Calculated properties

crystal & case & theory & remark & smallest bonded O–Mg distance [Å] & longest O-Mg bond distance [Å] & surface–adsorbate O–Ti bond length [Å] \\
\hline
hydroxylated MgO(111), with 13.1 bridging OH per nm² & surface O atom (bonded to 3 Mg, and to Ti of the adsorbate; 0.4 Å above the adsorbate-free surface's top heavy atom) beside intact adsorbed TiCl4, coverage 1.09 per nm² & r2SCAN+rVV10 & a bond of the surface opens & 2.20 & 2.28 & 1.75 \\